Formula & Space group & System & Functional & Result \\
\hline
Hg$_2$Ge$_2$AsP$_3$ & C2 & temperature: 300 & Boltzmann equation in the hybrid HSE06 & direction-averaged lattice thermal conductivity κ$_{lat}$ at 300 K from the HSE06 phonon BTE 2.53 W m-1 K-1; smallest principal value of the HSE06 BTE lattice thermal conductivity tensor at 300 K 2.40 W m-1 K-1; max-to-min anisotropy ratio of the phonon thermal conductivity at 300 K from HSE06 BTE calculations 1.11; mode-averaged relative phonon linewidth ⟨Γ/ω⟩ (HSE06 + BTE, 300 K) 1.29 %; wave-like tunneling fraction of κ$_L$ at 300 K from the Boltzmann transport equation with HSE06 2.06 % \\
Zn$_3$Al$_2$SeS$_5$ & P1 & temperature: 300 & Boltzmann equation in the hybrid HSE06 & direction-averaged lattice thermal conductivity κ$_{lat}$ at 300 K from the HSE06 phonon BTE 9.73 W m-1 K-1; HSE06 lattice thermal conductivity along the least conductive direction at 300 K 9.30 W m-1 K-1; max-to-min anisotropy ratio of the phonon thermal conductivity at 300 K from HSE06 BTE calculations 1.10; mode-averaged relative phonon linewidth ⟨Γ/ω⟩ (HSE06 + BTE, 300 K) 1.36 %; wave-like tunneling fraction of κ$_L$ at 300 K from the Boltzmann transport equation with HSE06 1.22 % \\
Mg$_2$ZnS$_3$ & Cmc2$_1$ & temperature: 300 & Boltzmann equation in the hybrid HSE06 & direction-averaged lattice thermal conductivity κ$_{lat}$ at 300 K from the HSE06 phonon BTE 14.17 W m-1 K-1; HSE06 lattice thermal conductivity along the least conductive direction at 300 K 12.8 W m-1 K-1; max-to-min anisotropy ratio of the phonon thermal conductivity at 300 K from HSE06 BTE calculations 1.24; mode-averaged relative phonon linewidth ⟨Γ/ω⟩ (HSE06 + BTE, 300 K) 0.90 %; wave-like tunneling fraction of κ$_L$ at 300 K from the Boltzmann transport equation with HSE06 1.00 % \\
Y2HgO4 & P-3m1 & temperature: 300 & Boltzmann equation in the hybrid HSE06 & direction-averaged lattice thermal conductivity κ$_{lat}$ at 300 K from the HSE06 phonon BTE 5.76 W m-1 K-1; smallest principal value of the HSE06 BTE lattice thermal conductivity tensor at 300 K 5.64 W m-1 K-1; max-to-min anisotropy ratio of the phonon thermal conductivity at 300 K from HSE06 BTE calculations 1.06; mode-averaged relative phonon linewidth ⟨Γ/ω⟩ (HSE06 + BTE, 300 K) 2.42 %; wave-like tunneling fraction of κ$_L$ at 300 K from the Boltzmann transport equation with HSE06 2.97 % \\